r2SCAN molecular dynamics predicts that one impact of a neutral 25 eV He atom on bare W(100) slab (0° off-normal, 0 K slab, initial line of flight 1.86 and 1.99 Å from two W atoms of the top layer, depth z positive into the slab from the outermost host atom) (remark: one trajectory, not a mean) has a projectile kinetic energy Ek at time 456.3 fs of 0.43 eV. rev-vdW-DF2 gives Si2Cl6 adsorbed on Si-terminated tetragonal MoSi2(112) precovered with 3.2 N(CH3)2 per nm² (supercell area of 1.24 nm²) a chlorine–silicon bond length in the adsorbate of 2.05 Å and an intramolecular Si–Si bond length of the adsorbed species of 2.34 Å. PBEsol ΔSCF on r2SCAN+rVV10 geometries predicts that a C atom (bonded to 3 H and N; one of 2 alike) of intact adsorbed HNMe2 on bare m-HfO2(001) surface (surface coverage 0.95 nm⁻²) (remark: its lab check passed, but had no case like this; the surface is metastable, as it has a lower form) has a C 1s BE (vs. E_vac of the adsorbate-free surface, one-point calibration to experiment) of 291.47 eV. r2SCAN+rVV10 predicts that m-phase Hf0.5Zr0.5O2 (P21/c) containing lanthanum at 9.38% and phosphorus at 9.38% of all cations (cell and ions relaxed to zero stress, single Hf13Zr13La3P3O64 SQS cell) has an effective coordination of La atoms of 6.0, an average first-shell bond length of La of 2.343 Å, an effective coordination of Hf atoms of 6.1, an average first-shell bond length of Hf of 2.112 Å, an effective coordination of Zr atoms of 6.2 and an average first-shell bond length of Zr of 2.132 Å. PBEsol ΔSCF on r2SCAN+rVV10 geometries predicts that an F atom (in F4Mo; bonded to Mo; one of 2 alike) of reacted MoF6 (split into F4Mo (on Ta) and 2 × F (on Ta)) on bare θ-TaN(0001), ending in Ta (surface coverage 1.12 nm⁻²) (remark: not checked against measurements; the surface is metastable, as it has a lower form; other products may be lower) has a F 1s binding energy shift relative to F bonded to Mo in gas-phase MoF6 (work function of the adsorbate-free surface added) of -3.87 eV. RPBE//r2SCAN+rVV10 gives the etch step (*Si)2SiCl2 → the surface without it + SiCl2(g) (SiCl2 leaving; once the site has reacted with 1 Cl2) on Si(111) capped by a monolayer of Cl, one on each topmost Si (1.15 nm² supercell) (remark: not checked against measurements; an adsorbed atom starts beneath the surface; includes the strain of a crowded layer; other bonds change too) an E_rxn to the adsorbed product state of -1.01 eV. PBEsol on HSE06 geometries gives the boron-germanium pair (B(Si)–Ge(Si)) in 4H-CSi (4H polytype, charge 0, spin 1/2, on the hexagonal site of Si and the hexagonal site of Si, about C1 symmetry, nucleus: Si with 4 C at 1.86 to 1.90 Å, 1.86 Å from the atom with the most spin) (remark: the isotropic part lacks core polarization) an isotropic hyperfine constant a(²⁹Si) of 18.5 MHz and an axial component b of the ²⁹Si hyperfine tensor (A∥ = a + 2b) of 0.29 MHz. r2SCAN predicts that nitrogen on the oxygen site near the interface of a-SiO2 on a-InGaZnO4 (site with 1 Ga, 1 In and 1 Si neighbors in amorphous InGaZnO4, 0.8 Å away from interface 1) (remark: one site in one model; includes a wider rearrangement of the stack; not converged with the cell's size; an unsure charge correction; the same calculation in HSE06 missed its lab check) has a U_eff = E(q+1) + E(q−1) − 2E(q) at q = +4 of -0.84 eV and a U_eff = E(q+1) + E(q−1) − 2E(q) at q = +3 of 0.42 eV. r2SCAN ΔSCF predicts that a Ga atom (neighbours O at 1.81, 1.89 and 1.90 Å; H at 1.62 Å; nearest metal Zn at 3.05 Å; 1.62 Å from the defect) at an O vacancy holding one H (charge +1; as H on metal; the missing O was bonded to 2 Ga and 1 Zn; nearest metals Ga at 1.8 Å, Zn at 2.1 Å, Ga at 2.8 Å, Zn at 2.9 Å and Ga at 3.2 Å) in amorphous Ga-Zn oxide (Ga:Zn = 1:1) (remark: not checked against measurements; a learned potential made the glass; without the cell's charged background, about 0.2 eV higher per unit of positive charge) has a ΔBE(Ga 2p) relative to the Ga mean in the defect-free film of 0.37 eV. r2SCAN gives cleavage through a sheet of Nb on Co sites in the (111) plane of CoSi2 in Fm-3m (fluorite-type structure, 2.05 Nb per nm² or 1 per 4 primitive cells of the plane, neutral cell, cut between atomic planes 1.53 Å apart, with Si outermost on both sides, with Nb on the relaxed surface after cleaving) a q_Bader(Nb) of 0.90 e, a d_min(Nb-Si) of 2.566 Å and a Nb height above the topmost host atom of -0.40 Å. PBE0-D3(BJ)//ωB97X-D3(BJ) gives gaseous Zr(OMe)4(NHMe2) (name: (dimethylamine)tetramethoxozirconium) (remark: not checked against measurements) an ionisation energy (vertical) of 8.61 eV. r2SCAN gives a Ga atom (bonded to 4 O; 3.93 Å from the defect) at an O vacancy with one H 3.6 Å away (charge -1; as H on metal; the missing O was bonded to 1 Ga and 3 Zn; the metals nearest to the vacant site are Zn at 1.2 Å, Ga at 1.6 Å, Zn at 2.4 Å, Ga at 3.0 Å and Ga at 3.5 Å) in non-crystalline In–Ga–Zn oxide with [In]:[Ga]:[Zn] = 1:3:2 (remark: such values missed their lab check; a learned potential made the glass; metals trap two of the electrons, and in HSE06 such forms are almost never as stable as charge +1) a ⁷¹Ga NMR quadrupolar coupling parameter C_Q of 14.1 MHz and a quadrupolar asymmetry of 0.82. r2SCAN gives the Al-Sc compound Al3Sc in No. 221 (L1_2 structure, uniaxial strain normal to (110), lateral lattice fixed) a minimum acoustic wave modulus ρv_min² (18% strain in tension) of 9.5 GPa and a minimum acoustic wave modulus ρv_min² (21% strain in tension) of 8.2 GPa. LAK on r2SCAN geometries predicts that an O atom (bonded to 1 In and 3 Zn; 2.62 Å from the defect) at an O vacancy with one H 2.1 Å away (charge -1; as H on metal; the missing O was bonded to 2 In and 2 Zn; the metals nearest to the vacant site are Zn at 1.7 Å, In at 2.0 Å, Zn at 2.3 Å, In at 2.6 Å and Zn at 2.6 Å) in amorphous In-Zn-O with In:Zn = 1:3 (remark: such values missed their lab check; a learned potential made the glass; it may ionize in a larger cell; metals trap two of the electrons, and in HSE06 such forms are almost never as stable as charge +1) has a ¹⁷O QCC (C_Q) of -1.40 MHz. r2SCAN+rVV10 gives a lone Pt adatom on TiN(111) with a complete NH adlayer where the next N atoms would sit (remark: a lower site may have been missed; the adatom is metastable, as it's lower once it enters or rearranges the surface; it has partly or wholly broken a bond of the surface; an idealized termination) a d_min(adatom–H) at the lowest-energy adsorption site of 1.51 Å, an adatom z coordinate at its ground-state site, with the clean surface's topmost atom at z = 0 of 1.64 Å, a net Bader charge at the lowest-energy adsorption site of -0.45 e and an abs(μ_spin) on the adatom (Hirshfeld, lowest site) of 0.00 μ_B. r2SCAN predicts that the boron-boron pair (B(Be)–B(Be)) in wurtzite BeO (charge -2, C1 symmetry, local vibrational mode: the highest of 2, shared by the defect's B and B) (remark: its lab check passed, but had no case like this) has a Δω_harm (¹¹B → ¹⁰B, both defect B atoms) of 61.4 cm^-1 and a ¹⁶O → ¹⁸O isotope shift of the harmonic frequency for an O atom 1.39 Å from the defect B atom of -5.2 cm^-1. HISS predicts that the gallium-hydrogen pair (Ga(Al)–H(i)) in alpha-Al2O3 (total magnetization (μB): 0 for q = -1, 1 for q = -2) has a ΔQ (-1/-2) of 2.31 amu^½ Å and a peak atomic displacement for the -1/-2 charge-state pair of 0.19 Å. r2SCAN gives Cu on Al's site at the Al core of the 90° Shockley partial in AlAs in F-43m (Burgers vector 1/6⟨112⟩, line along ⟨110⟩, glide plane (111), core structure: glide set, with the double-period reconstruction, one defect per 16.1 Å of line) (remark: this method missed its lab check in Si; includes the potential of a charged line, which depends on the cell) a dislocation binding energy with the Fermi level at the middle of the band gap, positive if attractive, defect charge -1 in the bulk and +2 at the dislocation core of 1.55 eV and a binding energy to the dislocation in charge state +1 (positive = attractive) of 2.92 eV. r2SCAN+rVV10 gives the etch reaction SnF4(s) + 4 HNMe2(g) → Sn(NMe2)4(g) + 4 HF(g) of solid SnF4 in I4/mmm a ΔE_overall per atom removed of 4.51 eV. r2SCAN+rVV10 with HSE06 band edges gives silver at the indium position (Ag(In)) in indium aluminum arsenide In3AlAs4 in No. 215 (atomically ordered alloy) (remark: a charge may not be stable) an E_ZPL (hole capture, initial charge -2) of 0.84 eV, a relaxation energy E_rel (hole capture, initial charge -2) of 0.09 eV and a full width at half maximum of the emission band at 300 K for hole capture at charge -2 of 0.16 eV. HISS gives Ir on Zr's site in monoclinic ZrO2 in P21/c (net spin 0 μB at charge -1 and 1 μB at charge -2) (remark: one charge is never the lowest (negative U)) a ΔQ (-1/-2) of 14.77 amu^½ Å and a peak atomic displacement for the -1/-2 charge-state pair of 1.00 Å. r2SCAN with HSE06 band edges predicts that Cu on Si's site in ZrSiO4 in I41/amd (in the growth that favours it most, with chemical potentials relative to the elements of -0.47 eV for Cu and -7.11 eV for Si) (remark: not checked against measurements) has a defect formation energy of the +1 charge state for EF at the valence band edge of 2.87 eV, a defect formation energy of the 0 charge state for EF at the valence band edge of 3.67 eV, a defect formation energy of the -1 charge state for EF at the valence band edge of 5.34 eV, a defect formation energy of the -2 charge state for EF at the valence band edge of 8.36 eV, a defect formation energy of the -3 charge state for EF at the valence band edge of 13.38 eV and a formation energy ΔEf with the Fermi level at the center of the bandgap of 1.92 eV. RPBE predicts that a single Pt adatom on Pt(111) under 1.5% of biaxial tension (remark: not checked against measurements) has a lowest-barrier direction's hop activation energy of 0.351 eV. HSE06-D3(BJ)//r2SCAN+rVV10 gives the etch step (*O)2SiF2 + HF(g) + H2O(g) → (*O)SiF3 + *OH + H2O(g) (HF breaking the Si-O back bond, with H2O as the proton's relay; once the site has reacted with 1 HF) on a-SiO2 (1.4 free OH nm⁻²) (reacting Si: initial d(Si-F) = 1.58, 1.58 Å, d(Si-O) = 1.59, 1.61 Å, 1.61 Å bond broken, 1.45 nm² supercell) (remark: one patch of a glass that a learned potential made; one site of one small amorphous model; other bonds change too; the surface is metastable, as it has a lower form) a calculated electronic gap of the thin product slab (surface states included, no gas-phase products present) of 6.81 eV, a highest occupied energy level of the slab relative to vacuum after the reaction step and removal of any gaseous product of -8.49 eV and a bottom of the slab's unoccupied states relative to vacuum at the end of the step, with any evolved gas removed of -1.68 eV. binary-encounter-Bethe (BEB) theory on Hartree-Fock orbitals with an ωB97M-V threshold gives gaseous BMe2(OPh) (name: dimethyl(phenoxy)borane) (remark: not checked against measurements) a total ionization cross section at an incident electron energy of 70 eV of 20.7 Å², a total ionization cross section at an incident electron energy of 100 eV of 20.4 Å², a total ionization cross section at an incident electron energy of 200 eV of 16.3 Å², a total ionization cross section at an incident electron energy of 500 eV of 9.65 Å² and a total ionization cross section at an incident electron energy of 1000 eV of 5.87 Å². r2SCAN+rVV10 predicts that m-phase Hf0.5Zr0.5O2 (P21/c) containing lanthanum at 3.12% and phosphorus at 3.12% of all cations (cell and ions relaxed to zero stress, single Hf15Zr15LaPO64 SQS cell) has an effective coordination of La atoms of 6.6, an average first-shell bond length of La of 2.353 Å, an effective coordination of Hf atoms of 6.6, an average first-shell bond length of Hf of 2.125 Å, an effective coordination of Zr atoms of 6.5 and an average first-shell bond length of Zr of 2.135 Å. r2SCAN gives a periodically ordered alloy containing 1 Se_Ru per 16 Ru lattice sites in Ru in No. 194 (neutral Ru15Se cell of symmetry Pm, in tension along [0001], other stresses relaxed) (remark: run without spin, though a magnetic state lies lower at the highest stress; the cell distorts with no load, and only one orientation of that was followed) a separation of the neighboring ruthenium atoms pulled apart most under tensile loading to 0% strain of 2.787 Å, a separation of the neighboring ruthenium atoms pulled apart most under tensile loading to 1% strain of 2.818 Å, a separation of the neighboring ruthenium atoms pulled apart most under tensile loading to 2.5% strain of 2.864 Å, a separation of the neighboring ruthenium atoms pulled apart most under tensile loading to 5% strain of 2.942 Å, a separation of the neighboring ruthenium atoms pulled apart most under tensile loading to 7.5% strain of 3.030 Å and a separation of the neighboring ruthenium atoms pulled apart most under tensile loading to 8.8% strain of 3.077 Å. r2SCAN+rVV10 gives one Kr atom in amorphous-phase HfAl2O5 (at one cell's bottleneck, in a ring of 4 Al, 2 Hf and 6 O atoms, centred 1.54 Å from the nearest atom of the undisturbed glass, closest contact Kr to O 2.54 Å) (remark: a learned potential made the glass; bonds of the glass change; a lower path may be missing) a hopping distance for the barrier crossing of 3.5 Å, a largest net host-atom displacement for the hop across the barrier of 1.5 Å, a diffusion barrier of that individual hop from its less stable site, with coarser settings of 1.76 eV and an activation energy for that single hop out of the deeper well (coarser computational settings) of 2.11 eV. RPBE predicts that bulk diffusion of H in Cu (remark: the same calculation in r2SCAN missed its lab check) has an E(substitutional H) − E(most stable H state there) of 0.85 eV and an energy of the H interstitial relative to the lowest-energy H configuration there of 0.00 eV. HISS predicts that substitutional F at the O site in a-InGaZnO with In:Ga:Zn = 1:4:1 (at an O site with original bond lengths of 1.85, 1.90 and 2.13 Å (Ga–O) and 2.20 Å (Zn–O)) (remark: a learned potential made the glass; not checked against measurements; one site in one model) has a Fermi level, counted upwards from the conduction band minimum, at which the ion takes two electrons and parts into a neutral O vacancy and a distant ion (charge +1) of 0.19 eV. ωB97M-V/SMD//B3LYP-D4 gives Si-O scission by HO2⁻(aq) (no O-O scission in the anion, SiO2 modeled as the cluster Si(OSiH3)(OH)F-OSiH3) (microsolvated by 3 extra waters, 1 mol/L etchant, associative route) (remark: this method missed its lab check; the change with temperature is unreliable) a free energy of activation ΔG_act (80 °C, max. rise from reactants or any prior minimum) of 69.7 kJ mol⁻¹ and a log10 k (Eyring, per bond, k in s⁻¹, 80 °C, 1 M etchant) of 2.6. G0W0@ωB97X-D3(BJ)//ωB97X-D3(BJ) predicts that gaseous Y(MeCp)3 (name: tris(methylcyclopentadienyl)yttrium) (remark: not checked against measurements) has a binding energy of occupied level 1, counted from the highest, with levels of like energy grouped of 7.1 eV, a binding energy of occupied level 2, counted from the highest, with levels of like energy grouped of 8.2 eV, a binding energy of occupied level 3, counted from the highest, with levels of like energy grouped of 8.8 eV, a binding energy of occupied level 4, counted from the highest, with levels of like energy grouped of 12.0 eV, a binding energy of occupied level 5, counted from the highest, with levels of like energy grouped of 12.2 eV and a binding energy of occupied level 6, counted from the highest, with levels of like energy grouped of 12.5 eV.